Formula	Symmetry	Method	Remark	Calculated E$_{b}$ of the optical-gap exciton [eV]
KSi$_{3}$As$_{3}$	Pbam, orthorhombic	the Wannier-Mott model (on r²SCAN's masses and permittivity)	by the Wannier-Mott model	0.10
beta-NaFeO2-type GaLiSe$_{2}$	-	the Wannier-Mott model (on r²SCAN's masses and permittivity)	by the Wannier-Mott model	0.09